Simulation summary

crystal, space group, method, remark, result
silicon monotelluride, Cmc21, "r²SCAN+rVV10 with independent particles and HSE06's gap, at long wavelengths", -, IPA birefringence Δn(0) in the static limit 0.202; zero-frequency IPA refractive index n(0) 3.27
RuCd2H6, R-3, G0W0 with the Bethe-Salpeter equation (from r²SCAN), "estimated for the indirect exciton, with the direct one at 3.65 eV", calculated optical band gap (G0W0-BSE) 3.46 eV